Simulation summary

When hafnium tungstate (HfW2O8) [C2/c] is calculated with DFT-HSE06, the computed min. direct gap is 4.85 eV, the ρ is 7.71 g/cm3 and the decomposition energy ΔEd (compound minus competing phases) is 28 meV/atom. When TlAg2NbSe4 [I-42m] is calculated with HSE06+D3, the computed min. direct gap is 0.76 eV, the computed Eg^SOC is 0.75 eV, the ρ is 6.28 g/cm3 and the decomposition energy ΔEd (compound minus competing phases) is 145 meV/atom. We ran DFT-r2SCAN on Sr4HgAl6O14 [P42/mnm] and found that its computed min. direct gap is 3.53 eV. When CsCuPTeSe2 [P21/c] is calculated with DFT-HSE06, the computed min. direct gap is 2.20 eV and the computed Eg^SOC is 1.94 eV.